Relaxed structures from a DFT study of the W vacancy at the ⟨100⟩ edge dislocation in W (Im-3m)

They can include metastable forms and reference structures, such as a clean host or a free molecule. Learned potentials proposed many of the starting structures, and made any amorphous part.

The defect in the dipole's cell (W587), relaxed in PBEsol with the first 380 atoms held:
587
Lattice="33.445 0 0 0.0809 31.2054 2.2307 0 0 8.9226" pbc="T T T"
W 2.45 0.112 2.232
W 15.821 0.064 2.232
W 5.795 0.27 2.232
W 12.425 0.322 2.232
W 9.115 0.389 2.233
W 24.232 1.835 2.231
W 20.968 1.888 2.232
W 27.504 1.912 2.231
W 30.802 2.045 2.232
W 17.658 2.068 2.232
W 0.664 2.185 2.232
W 3.999 2.333 2.232
W 14.274 2.309 2.232
W 7.396 2.539 2.232
W 10.779 2.627 2.232
W 22.636 4.068 2.231
W 25.859 4.076 2.231
W 19.402 4.161 2.232
W 29.096 4.163 2.231
W 16.137 4.323 2.232
W 32.348 4.284 2.231
W 2.171 4.414 2.232
W 12.809 4.541 2.233
W 5.481 4.56 2.232
W 8.957 4.834 2.232
W 21.084 6.326 2.231
W 24.266 6.288 2.231
W 27.449 6.329 2.231
W 17.896 6.437 2.232
W 30.641 6.422 2.231
W 0.392 6.541 2.232
W 14.69 6.59 2.232
W 3.595 6.667 2.232
W 11.393 6.681 2.233
W 6.807 6.814 2.232
W 22.718 8.534 2.231
W 25.854 8.534 2.232
W 19.59 8.608 2.232
W 28.993 8.598 2.231
W 16.487 8.743 2.232
W 32.126 8.707 2.232
W 1.792 8.837 2.232
W 13.454 8.913 2.232
W 4.85 8.987 2.232
W 7.802 9.185 2.233
W 10.563 9.183 2.232
W 21.205 10.814 2.231
W 24.3 10.77 2.231
W 27.401 10.803 2.231
W 18.135 10.932 2.232
W 30.495 10.9 2.231
W 0.12 11.032 2.232
W 15.109 11.109 2.232
W 3.159 11.185 2.232
W 12.132 11.34 2.232
W 6.156 11.366 2.233
W 9.147 11.52 2.232
W 31.969 13.237 2.232
W 1.557 13.392 2.232
W 13.679 13.516 2.232
W 4.576 13.559 2.232
W 7.603 13.698 2.233
W 10.657 13.694 2.232
W 33.437 15.603 2.232
W 3.022 15.76 2.233
W 6.063 15.893 2.233
W 9.124 15.944 2.233
W 12.184 15.875 2.233
W 1.46 17.969 2.232
W 4.512 18.101 2.233
W 7.584 18.179 2.233
W 10.661 18.172 2.233
W 2.935 20.306 2.233
W 6.028 20.403 2.233
W 9.13 20.437 2.233
W 1.303 22.499 2.233
W 4.436 22.608 2.233
W 7.576 22.673 2.232
W 10.712 22.672 2.233
W 2.789 24.784 2.233
W 5.981 24.877 2.233
W 9.164 24.918 2.233
W 1.082 26.922 2.233
W 4.334 27.044 2.233
W 7.571 27.131 2.233
W 10.794 27.138 2.233
W 32.765 29.021 2.232
W 2.628 29.161 2.232
W 5.926 29.295 2.233
W 12.462 29.318 2.232
W 9.198 29.371 2.233
W 30.98 31.095 2.232
W 0.782 0.036 4.463
W 4.119 0.189 4.463
W 14.101 0.205 4.463
W 7.46 0.346 4.463
W 10.766 0.388 4.463
W 22.601 1.844 4.462
W 25.863 1.861 4.462
W 19.317 1.969 4.462
W 29.15 1.976 4.462
W 32.454 2.115 4.462
W 15.971 2.182 4.463
W 2.324 2.257 4.463
W 5.684 2.424 4.463
W 12.457 2.529 4.462
W 9.075 2.605 4.463
W 21.022 4.102 4.462
W 24.245 4.059 4.462
W 27.475 4.113 4.462
W 17.77 4.238 4.462
W 30.719 4.221 4.462
W 0.532 4.348 4.462
W 14.488 4.428 4.463
W 3.808 4.481 4.462
W 7.179 4.674 4.463
W 10.594 4.912 4.462
W 22.674 6.297 4.462
W 25.855 6.3 4.462
W 19.489 6.374 4.462
W 29.042 6.37 4.462
W 16.29 6.512 4.463
W 32.237 6.48 4.462
W 1.988 6.603 4.462
W 5.187 6.731 4.463
W 13.061 6.655 4.463
W 8.479 6.904 4.462
W 24.284 8.525 4.462
W 21.151 8.563 4.462
W 27.423 8.559 4.462
W 30.56 8.65 4.462
W 18.032 8.67 4.462
W 0.24 8.77 4.463
W 14.951 8.826 4.463
W 3.329 8.908 4.463
W 11.968 9.009 4.462
W 6.335 9.067 4.464
W 9.197 9.36 4.463
W 22.75 10.782 4.462
W 25.85 10.777 4.462
W 28.95 10.845 4.462
W 19.666 10.865 4.462
W 16.614 11.014 4.463
W 32.033 10.962 4.462
W 1.644 11.107 4.463
W 13.614 11.212 4.463
W 4.661 11.273 4.463
W 7.637 11.475 4.463
W 10.658 11.481 4.463
W 30.446 13.166 4.462
W 0.043 13.313 4.463
W 15.179 13.408 4.463
W 3.068 13.475 4.463
W 6.085 13.639 4.463
W 12.176 13.619 4.463
W 9.13 13.722 4.463
W 31.923 15.524 4.463
W 1.507 15.683 4.463
W 4.54 15.831 4.463
W 13.7 15.797 4.463
W 7.59 15.933 4.464
W 10.656 15.926 4.463
W 33.387 17.894 4.463
W 2.984 18.04 4.463
W 12.194 18.133 4.463
W 6.046 18.15 4.464
W 9.123 18.187 4.464
W 1.396 20.244 4.463
W 4.48 20.361 4.463
W 7.579 20.429 4.463
W 10.68 20.424 4.464
W 2.869 22.557 4.463
W 6.007 22.647 4.463
W 9.146 22.681 4.463
W 1.193 24.726 4.463
W 4.387 24.836 4.464
W 7.574 24.906 4.463
W 10.756 24.91 4.463
W 32.898 26.858 4.463
W 2.711 26.986 4.463
W 5.955 27.093 4.463
W 9.185 27.148 4.463
W 12.408 27.104 4.463
W 0.975 29.091 4.463
W 4.28 29.231 4.463
W 14.113 29.237 4.463
W 7.566 29.345 4.463
W 10.829 29.363 4.463
W 29.31 31.017 4.463
W 32.647 31.17 4.463
W 2.45 0.112 6.693
W 15.821 0.064 6.694
W 5.795 0.27 6.694
W 12.425 0.322 6.694
W 9.115 0.389 6.694
W 24.232 1.835 6.693
W 20.968 1.888 6.693
W 27.504 1.912 6.693
W 30.802 2.045 6.693
W 17.658 2.068 6.693
W 0.664 2.185 6.693
W 3.999 2.333 6.693
W 14.274 2.309 6.694
W 7.396 2.539 6.694
W 10.779 2.627 6.694
W 22.636 4.068 6.693
W 25.859 4.076 6.693
W 19.402 4.161 6.693
W 29.096 4.163 6.693
W 16.137 4.323 6.693
W 32.348 4.284 6.693
W 2.171 4.414 6.693
W 12.809 4.541 6.694
W 5.481 4.56 6.694
W 8.957 4.834 6.694
W 21.084 6.326 6.693
W 24.266 6.288 6.693
W 27.449 6.329 6.693
W 17.896 6.437 6.693
W 30.641 6.422 6.693
W 0.392 6.541 6.693
W 14.69 6.59 6.693
W 3.595 6.667 6.693
W 11.393 6.681 6.694
W 6.807 6.814 6.693
W 22.718 8.534 6.693
W 25.854 8.534 6.693
W 19.59 8.608 6.693
W 28.993 8.598 6.693
W 16.487 8.743 6.693
W 32.126 8.707 6.693
W 1.792 8.837 6.693
W 13.454 8.913 6.693
W 4.85 8.987 6.694
W 7.802 9.185 6.694
W 10.563 9.183 6.694
W 21.205 10.814 6.693
W 24.3 10.77 6.692
W 27.401 10.803 6.693
W 18.135 10.932 6.693
W 30.495 10.9 6.693
W 0.12 11.032 6.693
W 15.109 11.109 6.693
W 3.159 11.185 6.693
W 12.132 11.34 6.693
W 6.156 11.366 6.694
W 9.147 11.52 6.694
W 31.969 13.237 6.693
W 1.557 13.392 6.693
W 13.679 13.516 6.694
W 4.576 13.559 6.694
W 7.603 13.698 6.694
W 10.657 13.694 6.694
W 33.437 15.603 6.694
W 3.022 15.76 6.694
W 6.063 15.893 6.694
W 9.124 15.944 6.694
W 12.184 15.875 6.694
W 1.46 17.969 6.694
W 4.512 18.101 6.694
W 7.584 18.179 6.694
W 10.661 18.172 6.694
W 2.935 20.306 6.694
W 6.028 20.403 6.694
W 9.13 20.437 6.694
W 1.303 22.499 6.694
W 4.436 22.608 6.694
W 7.576 22.673 6.694
W 10.712 22.672 6.694
W 2.789 24.784 6.694
W 5.981 24.877 6.694
W 9.164 24.918 6.694
W 1.082 26.922 6.694
W 4.334 27.044 6.694
W 7.571 27.131 6.694
W 10.794 27.138 6.694
W 32.765 29.021 6.693
W 2.628 29.161 6.694
W 5.926 29.295 6.694
W 12.462 29.318 6.694
W 9.198 29.371 6.694
W 30.98 31.095 6.693
W 0.782 0.036 8.924
W 4.119 0.189 8.924
W 14.101 0.205 8.925
W 7.46 0.346 8.925
W 10.766 0.388 8.925
W 22.601 1.844 8.924
W 25.863 1.861 8.924
W 19.317 1.969 8.924
W 29.15 1.976 8.924
W 32.454 2.115 8.924
W 15.971 2.182 8.924
W 2.324 2.257 8.924
W 5.684 2.424 8.925
W 12.457 2.529 8.924
W 9.075 2.605 8.925
W 21.022 4.102 8.924
W 24.245 4.059 8.924
W 27.475 4.113 8.924
W 17.77 4.238 8.924
W 30.719 4.221 8.924
W 0.532 4.348 8.924
W 14.488 4.428 8.925
W 3.808 4.481 8.924
W 7.179 4.674 8.924
W 10.594 4.912 8.924
W 22.674 6.297 8.924
W 25.855 6.3 8.924
W 19.489 6.374 8.924
W 29.042 6.37 8.923
W 16.29 6.512 8.924
W 32.237 6.48 8.924
W 1.988 6.603 8.924
W 5.187 6.731 8.925
W 13.061 6.655 8.925
W 8.479 6.904 8.924
W 24.284 8.525 8.924
W 21.151 8.563 8.924
W 27.423 8.559 8.924
W 30.56 8.65 8.924
W 18.032 8.67 8.924
W 0.24 8.77 8.924
W 14.951 8.826 8.924
W 3.329 8.908 8.924
W 11.968 9.009 8.924
W 6.335 9.067 8.925
W 9.196 9.36 8.925
W 22.75 10.782 8.924
W 25.85 10.777 8.924
W 28.95 10.845 8.924
W 19.666 10.865 8.924
W 16.614 11.014 8.925
W 32.033 10.962 8.924
W 1.644 11.107 8.925
W 13.614 11.212 8.924
W 4.661 11.273 8.925
W 7.637 11.475 8.925
W 10.658 11.481 8.925
W 30.446 13.166 8.924
W 0.043 13.313 8.925
W 15.179 13.408 8.924
W 3.068 13.475 8.924
W 6.085 13.639 8.925
W 12.176 13.619 8.925
W 9.13 13.722 8.925
W 31.923 15.524 8.924
W 1.507 15.683 8.924
W 4.54 15.831 8.924
W 13.7 15.797 8.924
W 7.59 15.933 8.924
W 10.656 15.926 8.924
W 33.387 17.894 8.923
W 2.984 18.04 8.924
W 12.194 18.133 8.924
W 6.046 18.15 8.924
W 9.123 18.187 8.924
W 1.396 20.244 8.924
W 4.48 20.361 8.924
W 7.579 20.429 8.924
W 10.68 20.424 8.924
W 2.869 22.557 8.924
W 6.007 22.647 8.924
W 9.146 22.681 8.924
W 1.193 24.726 8.924
W 4.387 24.836 8.924
W 7.574 24.906 8.924
W 10.756 24.91 8.924
W 32.898 26.858 8.924
W 2.711 26.986 8.924
W 5.955 27.093 8.924
W 9.185 27.148 8.924
W 12.408 27.104 8.924
W 0.975 29.091 8.924
W 4.28 29.231 8.924
W 14.113 29.237 8.924
W 7.566 29.345 8.924
W 10.829 29.363 8.924
W 29.31 31.017 8.923
W 32.647 31.17 8.924
W 22.771 13.036 2.231
W 25.848 13.034 2.232
W 19.711 13.136 2.232
W 28.916 13.112 2.231
W 16.684 13.308 2.232
W 21.249 15.334 2.231
W 24.309 15.269 2.231
W 27.364 15.33 2.231
W 18.224 15.51 2.232
W 30.405 15.456 2.232
W 15.21 15.705 2.232
W 22.774 17.518 2.232
W 25.809 17.541 2.232
W 19.77 17.715 2.231
W 28.835 17.669 2.232
W 31.863 17.822 2.232
W 16.757 17.905 2.232
W 13.725 18.076 2.232
W 24.246 19.741 2.231
W 21.338 19.921 2.232
W 27.232 19.88 2.232
W 30.242 20.037 2.232
W 18.339 20.108 2.232
W 33.299 20.178 2.232
W 15.307 20.279 2.232
W 12.23 20.395 2.232
W 25.463 22.098 2.231
W 28.507 22.236 2.232
W 20.074 22.311 2.232
W 31.61 22.373 2.232
W 16.974 22.461 2.232
W 13.853 22.6 2.232
W 22.809 23.713 2.234
W 26.583 24.42 2.232
W 29.816 24.541 2.232
W 18.754 24.609 2.231
W 33.031 24.664 2.232
W 15.552 24.768 2.232
W 12.353 24.881 2.232
W 24.372 26.342 2.231
W 20.957 26.446 2.233
W 27.945 26.647 2.232
W 31.252 26.79 2.232
W 17.331 26.87 2.232
W 14.044 27.044 2.232
W 22.654 28.597 2.231
W 26.011 28.658 2.232
W 19.253 28.827 2.232
W 29.431 28.874 2.232
W 15.79 29.133 2.232
W 24.31 30.812 2.232
W 21.005 30.886 2.231
W 27.63 30.932 2.231
W 17.63 31.122 2.232
W 24.073 21.939 4.34
W 21.502 22.198 4.392
W 20.409 24.534 4.428
W 22.704 26.322 4.422
W 20.964 28.677 4.443
W 24.31 13.022 4.461
W 21.237 13.073 4.461
W 27.384 13.064 4.462
W 18.193 13.213 4.462
W 22.777 15.279 4.462
W 25.841 15.284 4.46
W 19.729 15.408 4.459
W 28.888 15.388 4.462
W 16.716 15.607 4.462
W 24.299 17.491 4.463
W 21.256 17.579 4.464
W 27.328 17.597 4.461
W 30.349 17.747 4.462
W 18.259 17.806 4.459
W 15.243 18 4.462
W 22.768 19.708 4.465
W 25.749 19.782 4.456
W 19.831 19.992 4.453
W 28.734 19.958 4.463
W 31.768 20.107 4.462
W 16.829 20.197 4.461
W 13.771 20.345 4.463
W 26.999 22.165 4.455
W 30.059 22.307 4.462
W 18.518 22.378 4.46
W 33.176 22.437 4.462
W 15.418 22.54 4.462
W 12.286 22.645 4.463
W 24.935 24.345 4.482
W 28.212 24.478 4.464
W 31.429 24.602 4.462
W 17.166 24.692 4.464
W 13.952 24.834 4.464
W 26.254 26.553 4.469
W 29.614 26.725 4.462
W 19.003 26.756 4.452
W 15.679 26.966 4.462
W 24.332 28.583 4.464
W 27.743 28.785 4.46
W 31.105 28.949 4.462
W 17.488 29.008 4.46
W 22.659 30.825 4.463
W 25.965 30.857 4.463
W 19.329 30.995 4.458
W 22.772 13.034 6.693
W 25.848 13.032 6.693
W 19.711 13.133 6.693
W 28.917 13.11 6.693
W 16.683 13.305 6.693
W 21.247 15.328 6.693
W 24.309 15.264 6.693
W 27.366 15.328 6.692
W 18.22 15.504 6.693
W 30.405 15.456 6.693
W 15.21 15.704 6.693
W 22.774 17.506 6.693
W 25.82 17.525 6.693
W 19.75 17.681 6.693
W 28.838 17.67 6.693
W 31.863 17.822 6.693
W 16.753 17.907 6.693
W 13.723 18.075 6.693
W 24.269 19.7 6.693
W 21.285 19.839 6.693
W 27.235 19.873 6.693
W 30.246 20.034 6.693
W 18.334 20.102 6.693
W 33.3 20.178 6.693
W 15.305 20.279 6.693
W 12.229 20.395 6.694
W 22.858 21.941 6.693
W 25.552 22.062 6.692
W 28.53 22.232 6.693
W 20.01 22.285 6.694
W 31.616 22.372 6.693
W 16.968 22.464 6.693
W 13.853 22.601 6.693
W 22.067 24.415 6.692
W 26.607 24.41 6.693
W 29.818 24.539 6.694
W 18.787 24.606 6.693
W 33.032 24.664 6.694
W 15.561 24.77 6.693
W 12.355 24.881 6.693
W 24.302 26.321 6.693
W 20.721 26.618 6.692
W 27.953 26.652 6.693
W 31.255 26.79 6.693
W 17.335 26.87 6.693
W 14.043 27.045 6.693
W 22.637 28.591 6.694
W 26.007 28.649 6.692
W 19.202 28.869 6.693
W 29.432 28.874 6.693
W 15.792 29.131 6.694
W 24.311 30.814 6.693
W 21.001 30.885 6.693
W 27.629 30.931 6.693
W 17.62 31.131 6.693
W 24.31 13.022 8.924
W 21.237 13.074 8.924
W 27.384 13.065 8.923
W 18.193 13.213 8.924
W 22.777 15.279 8.924
W 25.841 15.284 8.926
W 19.729 15.409 8.926
W 28.887 15.388 8.924
W 16.716 15.607 8.924
W 24.3 17.491 8.922
W 21.256 17.579 8.922
W 27.328 17.597 8.924
W 30.349 17.747 8.925
W 18.259 17.806 8.927
W 15.243 18 8.925
W 22.767 19.709 8.921
W 25.749 19.782 8.93
W 19.831 19.993 8.933
W 28.734 19.958 8.924
W 31.768 20.107 8.924
W 16.829 20.197 8.925
W 13.771 20.345 8.924
W 26.999 22.165 8.931
W 30.059 22.307 8.925
W 18.518 22.379 8.926
W 33.176 22.437 8.925
W 15.418 22.54 8.924
W 12.286 22.645 8.924
W 24.936 24.344 8.905
W 28.212 24.478 8.922
W 31.43 24.602 8.925
W 17.165 24.693 8.923
W 13.952 24.835 8.923
W 26.254 26.553 8.917
W 29.614 26.724 8.925
W 19.003 26.756 8.933
W 15.679 26.966 8.925
W 24.331 28.584 8.921
W 20.964 28.676 8.944
W 27.742 28.785 8.926
W 31.105 28.949 8.924
W 17.489 29.008 8.926
W 22.659 30.825 8.922
W 25.965 30.857 8.923
W 19.328 30.995 8.928
W 24.074 21.938 9.045
W 21.503 22.201 8.997
W 20.409 24.535 8.957
W 22.706 26.32 8.965
